At the PBE+U level, tetragonal NaCoTaO4 (space group P4322, no. 95) shows a formation energy of -2.50 eV/atom.
At the GFN1-xTB (tight binding) level, rhombohedral PbSi4C3Ge2 (space group R3m, no. 160) shows a volume of 16.1 Å³/atom.